First-principles data

crystal	space group	method	DOS(EF) [per eV per atom]
ZrAs	Fm-3m	r2SCAN meta-GGA	0.50
AuSc2Si3	Fmmm	r2SCAN meta-GGA	0.33
PtPd2Mo	I4/mmm	r2SCAN meta-GGA	0.60
ordered Mg2In0.5Ga0.5	C2/m	r2SCAN meta-GGA	0.30